Calculated properties

GdYO4 (Cm) by GGA-PBEsol → volume per atom 12.9 Å3/atom